Simulation summary

Calculations on the etch step (*N)2SiF2 + Cl(g) → (*N)SiClF2 + *N• (Cl• breaking the Si-N back bond, from the Si side; once the site has reacted with 1 HF) on amorphous Si3N4 with 4.3 F and 4.3 NH per nm² (at a site where one Si atom starts bonded to F at 1.58, F at 1.58, N at 1.73, N at 1.74 Å, 1.16 nm² cell) with r2SCAN+rVV10 (remark: not checked against measurements; one patch of a glass that a learned potential made; one site of one small amorphous model; the surface is metastable, as it has a lower form; without the halogen atom's spin-orbit coupling) yield a ΔE_ads before reaction (negative if bound) of -0.99 eV and a ΔE (separated reactants → product, best site) of -0.85 eV.

With ωB97M-V//r2SCAN+rVV10, we obtain for the ligand transfer F* + SiF3Cl → Cl* + SiF4, which hands Cl to a top Zn atom (originally bonded to 4 F and 1 O) on fluorinated hexagonal wurtzite (P6_3mc) ZnO(10-10) with 11.9 F/nm² (1.34 nm² cell) (remark: not checked against measurements; the surface is metastable, as it has a lower form) a ΔE_ads before reaction (negative if bound) of -0.43 eV and an energy change of reaction at infinite separation of reactants and products, using the lowest-energy form of the surface found of -1.12 eV.

With HSE06-D3(BJ)//r2SCAN+rVV10 with a ωB97M-V cluster correction, we obtain for the etch step (*Ge)3GeBr + HBr(g) → (*Ge)2GeBr2 + *GeH (HBr breaking the Ge-Ge back bond) on H/Ge(111) at a coverage of one H on every top-layer Ge atom (1.25 nm² cell) (remark: not checked against measurements) a ΔE_ads prior to reaction (< 0 when bound) of -0.23 eV and a product energy relative to the separated reactants of 0.46 eV.

With r2SCAN+rVV10, we obtain for the reaction Si-H* + GeBr4 → Si-GeBr3* + HBr (ligand exchange on a hydrogen-ended surface) on H-terminated Si(100)-(2×1) with one H per dimer atom (1.18 nm² cell) (remark: not checked against measurements) a ΔE_ads of the pre-reaction complex (negative when bound) of -0.39 eV, an energy of the separated products relative to the separated reactants of -0.19 eV, an energy of reaction with all products still adsorbed, relative to the isolated reactants of -0.37 eV and a desorption energy E_des of the gaseous product of 0.18 eV.

With r2SCAN+rVV10, we obtain for the reaction O-H* + InCp → O-In* + CpH (first ligand exchange) on hydroxylated rutile SnO2(110), with 4.7 terminal OH and 4.7 bridging OH per nm² (1.29 nm² cell) (remark: not checked against measurements; a bond of the adsorbed molecule has already changed; sensitive to the slab's thickness) an adsorption energy of the reactant before it reacts (negative values mean binding) of -1.29 eV.

With HSE06-D3(BJ)//r2SCAN+rVV10, we obtain for the reaction CCl4(g) → CCl3* + Cl* (dissociative adsorption; CCl3 goes to the As atom and Cl to the Ga atom) at the two atoms of one dimer (bare Ga and bare As) on GaAs (001) (clean, c(4x4) alpha phase) (the dimer is the middle one of its block, 1.28 nm² cell) (remark: not checked against measurements) an adsorption energy of the reactant before it reacts (negative values mean binding) of -0.72 eV and a reaction energy from separated reactants to product of -2.07 eV.

With HSE06-D3(BJ)//r2SCAN+rVV10, we obtain for the etch step H2O2(g) → H2O (near the surface, with no covalent bond to it) + O (on a further Si and a further Si), with the surface's Si-Si parted (the first reaction of H2O2 near the Si-Ge back bond of (*Ge)2(*GeH)SiH) on H-terminated Si0.5Ge0.5(100)-(2×1) with one H per dimer atom (near the site: one Ge that starts bonded to Si at 2.39, Si at 2.40, Si at 2.44 and Ge at 2.45 Å, 1.22 nm² cell) (remark: not checked against measurements; one random arrangement of the alloy) a ΔE_ads prior to reaction (< 0 when bound) of -0.28 eV and a product energy relative to the separated reactants of -4.84 eV.

With RPBE//r2SCAN+rVV10, we obtain for the reaction O-H* + Al(OMe)3 → O-Al(OMe)2* + MeOH (first ligand exchange) on hydroxylated α-Al2O3(0001) with 15.3 bridging OH per nm² (1.37 nm² cell) (remark: not checked against measurements) a ΔE_ads of the pre-reaction complex (negative when bound) of -1.08 eV, an energy of the separated products relative to the separated reactants of -0.46 eV, a ΔE from infinitely separated reactants to infinitely separated products for the best of the sites tested of -0.90 eV, an energy of reaction with all products still adsorbed, relative to the isolated reactants of -0.95 eV and a desorption energy E_des of the gaseous product of 0.49 eV.

With r2SCAN+rVV10, we obtain for the reaction O-H* + Ta(NtBu)(NMe2)3 → O-Ta(NtBu)(NMe2)2* + HNMe2 (first ligand exchange) on OH-terminated α-cristobalite SiO2(101) with 4.9 OH nm⁻² as single silanols (1.63 nm² cell) (remark: not checked against measurements) a ΔE_ads of the pre-reaction complex (negative when bound) of -1.19 eV, an energy of the separated products relative to the separated reactants of -1.44 eV, a ΔE from infinitely separated reactants to infinitely separated products for the best of the sites tested of -1.67 eV, an energy of reaction with all products still adsorbed, relative to the isolated reactants of -2.44 eV and a desorption energy E_des of the gaseous product of 1.00 eV.

With RPBE//r2SCAN+rVV10, we obtain for the reaction O-H* + InMe3 → O-InMe2* + CH4 (first ligand exchange) on TiN(111), with a full layer of O in the places of the next N, and H on one O in three (0.93 nm² cell) (remark: not checked against measurements) an adsorption energy of the reactant before it reacts (negative values mean binding) of 0.01 eV, an overall reaction energy, from separated reactants to separated products of -1.12 eV, an E(adsorbed products) − E(separated reactants), before desorption of -0.98 eV and an E_des of the gaseous product of -0.15 eV.

Calculations on the reaction C3H8(g) → CH(CH3)2* + H* (dissociative adsorption; CH(CH3)2 goes to the Al atom and H to the N atom) at two bonded surface atoms (bare Al and bare N) on clean AlN(10-10) (1.23 nm² cell) with r2SCAN+rVV10 (remark: not checked against measurements) yield an adsorption energy of the reactant before it reacts (negative values mean binding) of -0.60 eV and a reaction energy from separated reactants to product of -1.59 eV.

Calculations on the reaction O-H* + ZnEt2 → O-ZnEt* + C2H6 (first ligand exchange) on hydroxylated MgO(111), with 13.1 bridging OH per nm² (0.91 nm² cell) with HSE06-D3(BJ)//r2SCAN+rVV10 (remark: not checked against measurements) yield a ΔE_ads of the pre-reaction complex (negative when bound) of -0.90 eV, an energy of the separated products relative to the separated reactants of -1.46 eV, an energy of reaction with all products still adsorbed, relative to the isolated reactants of -1.80 eV and a desorption energy E_des of the gaseous product of 0.35 eV.

With rev-vdW-DF2//r2SCAN+rVV10, we obtain for the reaction O-H* + ZnEt2 → O-ZnEt* + C2H6 (first ligand exchange) on GaN(0001), with OH on three in four of the top Ga atoms and H2O on the rest (1.05 nm² cell) (remark: not checked against measurements; the polar slab has an unscreened field) an adsorption energy of the reactant before it reacts (negative values mean binding) of -0.29 eV.

Calculations on the reaction N2H4 → NHNH2* + H* (dissociative adsorption) on bare rutile TiO2(110) (1.15 nm² cell) with HSE06-D3(BJ)//r2SCAN+rVV10 (remark: not checked against measurements; sensitive to the slab's thickness) yield an adsorption energy of the reactant before it reacts (negative values mean binding) of -1.92 eV and a reaction energy from separated reactants to product of -1.48 eV.

Calculations on the reaction H2O(g) → OH* + H* (dissociative adsorption; OH goes to the In atom and H to the As atom) at a threefold atom at the trench's edge and the dimer atom that it bears (bare In and bare As) on clean InAs(001) with the β2(2×4) reconstruction (2.96 nm² cell) with RPBE//r2SCAN+rVV10 (remark: not checked against measurements) yield an adsorption energy of the reactant before it reacts (negative values mean binding) of -0.28 eV and a reaction energy from separated reactants to product of 0.24 eV.

Calculations on the reaction AsH3(g) → AsH2* + H* (dissociative adsorption; AsH2 goes to the In atom and H to the Sb atom) at two bonded surface atoms (bare In and bare Sb) on InSb(110) clean surface (1.80 nm² cell) with ωB97M-V//r2SCAN+rVV10 (remark: not checked against measurements) yield an adsorption energy of the reactant before it reacts (negative values mean binding) of -0.59 eV, a reaction energy from separated reactants to product of -0.23 eV and a ΔE_rxn from the separated reactants to the product, at the most favourable site found of -0.54 eV.

Calculations on the reaction O-H* + TiCl4 → O-TiCl3* + HCl (first ligand exchange) on monoclinic HfO2(-111) hydroxylated to 2.3 terminal OH/nm² and 2.3 bridging OH/nm², with 2.3 H2O/nm² (1.31 nm² cell) with rev-vdW-DF2//r2SCAN+rVV10 (remark: not checked against measurements; includes a rearrangement of the surface; other bonds change too) yield a ΔE_ads of the pre-reaction complex (negative when bound) of -1.73 eV.